First-principles data

Crystal; Space group; Case; expt.; Method; Remark; Result
ordered In0.5Al0.5Sb; P-4m2; -; -; DFT (LDA); -; θD from elastic constants 235.4 K
PbV2SnO6; Fm-3m; -; -; DFT (PBE); -; "average DOS within approximately ±0.2 eV of the Fermi level 0.350 states/eV per atom; spin polarization around the Fermi energy 14.06 %; highest spin moment of any atom 0.304 μ_B"
Br2INaSn; P4/mmm; -; -; DFT (PBE); doubtful: the gap is so narrow that the bands may be inverted; me* 0.06 m_e
Co5O12Sb; C2/m; -; -; DFT (LDA); -; "average DOS within approximately ±0.4 eV of the Fermi level 0.710 states/eV per atom; spin polarization around the Fermi energy -48.68 %; highest spin moment of any atom 0.525 μ_B"
LaPt5; P6/mmm; -3% biaxial strain in the (0001) plane; -; SevenNet-l3i5 (machine-learned potential); -; "strain energy 33.18 meV/atom; half-trace of the in-plane stress tensor (compression negative) -9.950 GPa"
CuGa2In; P4/mmm; -; -; MACE-MPA-0 (machine-learned potential); "doubtful: it relaxed to a cell whose proportions differ from the given one's by over 8%; without LO-TO splitting"; highest-frequency Γ mode without LO–TO splitting 148 cm^-1
B3 aluminium antimonide; -; (001) in-plane biaxial strain of +1%; unstrained AlSb (F-43m): smallest direct gap = 2.21 eV (298 K); HSE06@PBE; -; calculated lowest direct band-gap energy E_dir 1.978 eV
Ba2CuHgO4; P4/mmm; (001) in-plane biaxial strain of +3%; -; DFT (r2SCAN); -; V/N 19 Å3/atom